r²SCAN run on Sr3Bi2V3O14 in No. 2 finished: bismuth 6s occupation number per atom = 1.6, EF-referenced center of mass of the occupied Bi 6s partial DOS = -8.26 eV, bismuth 6p occupation number per atom = 1.3, EF-referenced center of mass of the occupied Bi 6p partial DOS = -3.80 eV, vanadium 3d occupation number per atom = 3.0, EF-referenced center of mass of the occupied V 3d partial DOS = -3.39 eV
r²SCAN+rVV10 run on C7H3NO6U in No. 14 finished: average atomic basin volume of uranium from Bader analysis = 14.7 Å3, average atomic basin volume of carbon from Bader analysis = 8.6 Å3, average atomic basin volume of oxygen from Bader analysis = 16.7 Å3, average atomic basin volume of nitrogen from Bader analysis = 13.5 Å3, average atomic basin volume of hydrogen from Bader analysis = 6.2 Å3
r²SCAN run on Ca2Pd5P2 in P4/mmm finished: CIE L* = 82, CIELAB a* = 2, yellowness (b*) = 3, chroma in the CIE L*a*b* colour space = 4
r²SCAN+rVV10 run on C17H19MnO2 in P-1 finished: electron effective mass for density of states calculations = 10 mₑ, CB effective density of states at room temperature = 8.1e+20 per cm³, energy difference between the first and second conduction bands = 0.00 eV, hole DOS effective mass = 22 mₑ, VB effective density of states at room temperature = 2.6e+21 per cm³, VB1–VB2 splitting = 0.00 eV
HSE run on CaP3O9 in No. 20 finished: calculated band gap = 0.9 eV
r²SCAN run on strontium zincate in No. 166 finished: formation energy from the elements = -2.2 eV/atom
HSE run on Co3AuSb12 in No. 148 finished: max. abs. magnetic moment per Co atom (within atomic spheres) = 1.00 μ_B
r²SCAN run on Mg2InNbN4 in No. 31 finished: E_hull = 34 meV per atom, E_coh = 4.85 eV/atom, D_calc = 4.73 g cm⁻³